Computed values

| formula | symmetry | case | theory | theoretical electronic gap between occupied and empty levels [eV] |
|---|---|---|---|---|
| CdMg7S6Te2 | P3m1 | Au substituting for Mg (site 3 of 7), 14.3% Au | WC | 0.000 |